| crystal | symmetry | functional | remark | heat of formation [eV atom⁻¹] | experimental value |
|---|---|---|---|---|---|
| Ba2N6BrCl | Pm | LDA | doubtful: it includes the strain energy of another functional's geometry | -1.16 | - |
| Sn2SiTe2SeS | Cm, no. 8 | HSE06 | - | -0.27 | - |
| Al6NP3As2 | Pm, no. 6 | PET-MAD-S 1.6 (machine-learned potential) | - | -0.67 | - |
| ordered LaFeSi1.25Ge0.75 | Cm, no. 8 | HSE06 | doubtful: it includes the strain energy of another functional's geometry | -0.33 | - |
| LaAg4Sn | F-43m, no. 216 | r²SCAN | - | -0.24 | - |
| Ba2TiMnSe6 | P-3m1 | LAK | - | -1.44 | - |
| famatinite-type In0.25Ga0.75N | - | MACE-MPA-0 (machine-learned potential) | - | -0.36 | - |
| CaGa3Al | I4mm | PET-OMat-S (machine-learned potential) | - | -0.33 | - |
| Ba3In2Ge4 | C2/m, no. 12 | r²SCAN | - | -0.61 | - |
| Co2NiAgAl4 | Cmmm | r²SCAN | - | -0.40 | - |
| Hf8Sn | I4/mmm, no. 139 | r2SCAN+SOC | doubtful: it includes the strain energy of another functional's geometry | -0.11 | - |
| HfTe4 | P4/mcc, no. 124 | vdW-DF-cx | doubtful: it includes the strain energy of another functional's geometry | -0.49 | - |
| Zr4GaC2P | P-6m2, no. 187 | r²SCAN | - | -1.06 | - |
| ordered In0.6Al0.2Ga0.2Sb0.2As0.8 | Cm, no. 8 | MACE-MPA-0+D3(BJ) (machine-learned potential) | - | -0.20 | - |
| BaInSb | Pnma, no. 62 | PBEsol | - | -0.74 | - |
| Pd3NiS8 | R-3m, no. 166 | rev-vdW-DF2 | - | -0.31 | - |
| Rh5Sn | C2/m | PET-OMat-S (machine-learned potential) | - | -0.14 | - |
| Mn2Fe2PdNi3 | P4/mmm, no. 123 | PET-OMat-S (machine-learned potential) | - | -0.04 | - |
| VRuGa | I4mm, no. 107 | vdW-DF2 | doubtful: it includes the strain energy of another functional's geometry | -0.10 | - |
| TaNbMoP3 | Cm, no. 8 | PET-OMat-S (machine-learned potential) | - | -0.84 | - |
| LaNbPO | P4/nmm, no. 129 | SevenNet-l3i5 (machine-learned potential) | - | -1.81 | - |
| BaBi2F12 | P-1, no. 2 | r2SCAN+D3(BJ) | - | -2.51 | - |
| La6As2SbBiP2 | C2/m, no. 12 | MACE-MPA-0 (machine-learned potential) | - | -1.39 | - |
| CrFeCo2 | C2/m, no. 12 | PET-OMat-S (machine-learned potential) | - | 0.04 | - |
| Ti2Pd3Au4 | C2/m, no. 12 | PET-MAD-S 1.6 (machine-learned potential) | - | -0.47 | - |
| In2Te5 | C2/m, no. 12 | rev-vdW-DF2 | - | -0.20 | In2Te5 (phase not stated): formation enthalpy -45.8 kcal/mol, or -0.284 eV/atom (298 K) |
| FeRhNi2 | P4/mmm, no. 123 | r²SCAN | - | -0.14 | - |
| Hf3Mo2Pd | Cmmm, no. 65 | LDA | doubtful: it includes the strain energy of another functional's geometry | -0.31 | - |
| Gd3Pd3Cd2Sn | Amm2, no. 38 | r²SCAN | doubtful: it includes the strain energy of another functional's geometry | -0.76 | - |
| Fe2PtNi | R-3m, no. 166 | r²SCAN | - | -0.05 | - |
| La8PtAu2 | C2/m, no. 12 | HSE06 | doubtful: it includes the strain energy of another functional's geometry | -0.54 | - |
| K2CoF2Br2 | C2/m | PBEsol | - | -1.78 | - |